Within r2SCAN, MgCd4S2Se3 (R3m, no. 160) is found to have a hole effective mass (harmonic mean over directions) of 0.345 m0. Ca2CdO3 (Immm, no. 71) was studied in PBEsol, where its hole effective mass (harmonic mean over directions) equals 1.095 m0, its Voigt–Reuss–Hill shear modulus equals 66.16 GPa, its Young's modulus E in the Hill approximation equals 168.4 GPa, its polycrystalline Poisson's ratio ν (Hill average) equals 0.272 and its polycrystalline longitudinal sound velocity equals 6.493 km/s.